Calculated properties

With r2SCAN, we obtain for copper dialuminide (CuAl2) in I4/mcm, #140 (C16 structure, in shear on (110) along [001], other stresses relaxed) (remark: the structure may change to another form before the highest stress; past the first instability in r2SCAN) a strain along the plane normal under 38.5% shear of 11.3 %.
Calculations on gallium nitride (GaN) in F-43m, #216 (in shear on (111) along [1-10], other stresses relaxed) with r2SCAN yield a strain along the plane normal under 21% shear of -0.5 %, a strain along the plane normal under 24.5% shear of -0.7 %, a strain along the plane normal under 28% shear of -1.1 %, a strain along the plane normal under 31.5% shear of -1.3 %, a strain along the plane normal under 35% shear of -1.6 % and a strain along the plane normal under 36.5% shear of -1.7 %.
Calculations on gallium antimonide (GaSb) in F-43m, #216 (in shear on (001) along [110], other stresses relaxed) with r2SCAN yield a strain along the plane normal under 1.4% shear of 0.0 %, a strain along the plane normal under 3.5% shear of 0.1 %, a strain along the plane normal under 7% shear of 0.5 %, a strain along the plane normal under 10.5% shear of 1.0 %, a strain along the plane normal under 14% shear of 1.7 % and a strain along the plane normal under 17.5% shear of 2.5 %.
Calculations on niobium (Nb) in Im-3m, #229 (in shear on (112) along [11-1], other stresses relaxed) with r2SCAN (remark: the structure may change to another form before the highest stress) yield a strain along the plane normal under 8.8% shear of 3.6 %, a strain along the plane normal under 10.5% shear of 4.0 %, a strain along the plane normal under 14% shear of 4.5 %, a strain along the plane normal under 17.5% shear of 5.0 %, a strain along the plane normal under 21% shear of 5.5 % and a strain along the plane normal under 24.5% shear of 5.9 %.
Calculations on palladium silicide (Pd2Si) in P-62m, #189 (Fe2P-type structure, in shear on (01-10) along [0001], other stresses relaxed) with r2SCAN yield a strain along the plane normal under 1.4% shear of 0.0 %, a strain along the plane normal under 3.5% shear of 0.2 % and a strain along the plane normal under 7% shear of 0.8 %.
With r2SCAN, we obtain for BeO in P63mc (wurtzite structure, in shear on (0001) along [2-1-10], other stresses relaxed) a strain along the plane normal under 21% shear of 1.5 %, a strain along the plane normal under 24.5% shear of 1.8 %, a strain along the plane normal under 28% shear of 2.1 %, a strain along the plane normal under 31.5% shear of 2.2 %, a strain along the plane normal under 35% shear of 2.4 % and a strain along the plane normal under 38.5% shear of 2.3 %.